[SevenNet-l3i5 (machine-learned potential)] SrAl2As2 in R-3m: elastic stiffness constant C44 = 21.09 GPa, Hill-averaged Poisson ratio = 0.294, longitudinal sound velocity v_l (polycrystalline) = 4.751 km s⁻¹, transverse wave speed c_T in a polycrystalline solid = 2.566 km s⁻¹, Debye temperature from elastic constants = 289.7 K
[SevenNet-l3i5 (machine-learned potential)] MgAu₅P (magnesium gold phosphide) in P4/mmm: elastic stiffness constant C44 = 8.19 GPa, Hill-averaged Poisson ratio = 0.444, longitudinal sound velocity v_l (polycrystalline) = 2.991 km s⁻¹, transverse wave speed c_T in a polycrystalline solid = 0.949 km s⁻¹, Debye temperature from elastic constants = 122.1 K